{"compound": "diffusion of the pair of substitutional Nb and a vacancy on Al sites along the Σ5 (310)[001] symmetric tilt grain boundary in L12 Al3Sc", "method": "RPBE", "remark": "not checked against measurements", "segregation energy from the same defect in bulk Al3Sc (negative if bound) [eV]": -2.24}
{"compound": "diffusion of the pair of substitutional S and a vacancy on Al sites along the coincidence interface of Al3Sc(111) with Ta-terminated WC-type TaN(0001)", "system": "matched at 1:4 surface cells, rotated by 0°, TaN strained by -1.6% and -1.6%", "method": "DFT-r2SCAN", "remark": "this method missed its lab check; an idealized interface", "segregation energy from the same defect in bulk Al3Sc (negative if bound) [eV]": -0.15}